DFT results

RPBE predicts that the (112̄0) ScCuTe₂ surface [P3m1] (4.2 Å slab) (remark: doubtful: it includes the strain energy of another functional's geometry) has a γ_surf of 0.2 J m⁻².

PET-MAD-S 1.6 (machine-learned potential) predicts that the (001) AuCuAl₂ surface [P2₁/m] (18.9 Å slab) has a γ_surf of 1.4 J m⁻².